First-principles data

## La3Mg5 [Cmmm]
r2SCAN meta-GGA results
interband ε2 (0.5 eV): 60
interband ε2 (0.75 eV): 53
interband ε2 (1 eV): 41
interband ε2 (1.25 eV): 29
interband ε2 (1.5 eV): 21
interband ε2 (2 eV): 17

## SrAg₂SnF₈ [P2/m]
r2SCAN meta-GGA results
electrons per atom (filled shells, F 2p): 5.7
band centre from the valence band top (filled shells, F 2p): -4.28 eV

## GdSb [Fm-3m]
HSE06 hybrid DFT results
theoretical band gap: 0.00 eV

## Sc₈Ru₂In [Imm2]
r2SCAN meta-GGA results
resistivity times mean free path along worst axis: 63.0 ×10⁻¹⁶ Ω m²

## VNi5Ir6 [Immm]
r2SCAN meta-GGA results
mean Bader charge (V): 1.36 e
mean Bader charge (Ni): 0.26 e
mean Bader charge (Ir): -0.44 e

## Fe₃Al₉Si [P6₃/mmc]
r2SCAN meta-GGA results
nearest neighbours (Fe–Al): 2.38 Å
nearest neighbours (Fe–Si): 2.43 Å

## Y₂Mg [P4/mmm]
r2SCAN meta-GGA results
resistivity times mean free path along worst axis: 85.3 ×10⁻¹⁶ Ω m²
spin polarisation of current: -1 %

## MgGaAlSe₄ [I-4]
r2SCAN+rVV10 shifted to the HSE06 gap results
refractive index at long wavelengths: 2.36
electronic permittivity: 5.57
refractive index at 589 nm: 2.49
birefringence at long wavelengths: 0.018
birefringence at 589 nm: 0.029
Abbe number: 14

## BaSrMgAsP [Cmc2₁]
r2SCAN+rVV10 results
quadrupole coupling size (Sr): 32.0 MHz
highest NQR line (Sr): 5.29 MHz
field gradient Vzz (Mg): -1.06 ×10²¹ V/m²
field gradient's asymmetry (Mg): 0.52
quadrupole coupling size (Mg): 5.08 MHz
highest NQR line (Mg): 1.46 MHz

## Ba₆Zn₆HfS₁₄ [I4/mcm]
r2SCAN meta-GGA results
band centre from the valence band top (filled shells, S 3p): -1.93 eV

## ZnIn₃Ga₃Ge₂ [P-62m]
r2SCAN meta-GGA results
mean Bader charge (Zn): -0.19 e
mean Bader charge (In): 0.36 e
mean Bader charge (Ga): 0.06 e
mean Bader charge (Ge): -0.54 e

## Rh₂GaAl [Pmma]
r2SCAN meta-GGA results
states at the Fermi level per eV per atom of its element (Rh 4d): 0.35
states at the Fermi level per eV per atom of its element (Ga 4s): 0.012
states at the Fermi level per eV per atom of its element (Ga 4p): 0.15
states at the Fermi level per eV per atom of its element (Al 3p): 0.13

## Eu₃SbO₇ [Cmcm]
r2SCAN meta-GGA results
formation energy: -2.77 eV/atom

## Au6In2Sn [C2/m], 119Sn Mössbauer spectrum
r2SCAN meta-GGA results
isomer shift against CaSnO3 or SnO2 (Sn): 2.25 mm/s
quadrupole splitting (Sn): -1.58 mm/s
field gradient Vzz (Sn): 18.1 ×10²¹ V/m²
field gradient's asymmetry (Sn): 0.58

## W₃Mo₁₃ [Amm2]
r2SCAN meta-GGA results
formation energy: 0.00 eV/atom

## Ga₂GeTe₄ [I-42m]
r2SCAN+rVV10 results
formation energy: -0.16 eV/atom